Calculated properties

Compound & Symmetry & System & Theory & Remark & Result \\
\hline
(10-10)-oriented Pt$_3$Sn surface & P6$_3$/mmc & 9.8 Å thin film & MS-PBEl & - & density of states within about 0.2 eV of the Fermi energy 0.875 states/eV per atom \\
PtRh$_5$Al$_6$ & Cmmm & - & GAM & - & density of states within about 0.4 eV of the Fermi energy 0.340 states/eV per atom \\
(010)-oriented RhNbO$_4$ surface & P2/c & 17.1 Å thin film & HSE & - & theoretical direct gap E$_g$,dir 2.438 eV \\
VCo$_3$Si$_5$ & I-4m2 & palladium substituting for cobalt (next to 8 Si), 1/12 substitution & HSE & - & density of states within about 0.4 eV of the Fermi energy 0.206 states/eV per atom \\
(101)-oriented Ta$_2$Ge surface & I4/mcm & 8.0 Å thin film & HSE & doubtful: it includes the strain energy of another functional's geometry & surface energy per unit area 2.30 J/m^2 \\
gamma-GaSe & R3m & V substituting for Se (site 2 of 2), 1 in 14 & LDA & doubtful: the moment doesn't fit the electron count, so bands are partly filled on this k-mesh & net magnetic moment of the simulation cell (spin only) 3.738 μB; largest local magnetic moment (spin contribution) 2.623 μB \\
beta-MoB$_2$ & R-3m & - & r2SCAN-L & - & density of states within about 0.4 eV of the Fermi energy 0.302 states/eV per atom \\
Li2PdBr6 & P-31m & neutral Li vacancy, 27-atom cell & r2SCAN+D3(BJ) & - & net magnetic moment of the simulation cell (spin only) 1 μB; largest local magnetic moment (spin contribution) 0.118 μB \\